Calculated properties

* InGa3AsSb3 (Pmm2): HSE06 computed band gap 0.40 eV